First-principles data

## PdFe (Pmma, No. 51)
mBEEF results
density of states within about 0.2 eV of the Fermi level: 0.826 states/eV per atom
mean Fermi velocity: 3.399 10⁵ m/s
spin polarisation near the Fermi level: -68.42 %
largest spin moment on one atom: 3.211 μB
observed: PdFe (P4/mmm): ordered moment 2.9 μB (for Fe, neutron diffraction)

## Zn6HgTe7 (R3m, No. 160)
DFT-PBEsol results
volume: 28.9 Å³/atom

## Mg2Pb2SSe3 (P4mm, No. 99), +1.5% (110) biaxial strain
DFT (LDA) results
calculated band gap: 0.82 eV

## Pb3Hg4Se2Te5 (R3m)
hybrid DFT (HSE06) results
calculated band gap: 0.65 eV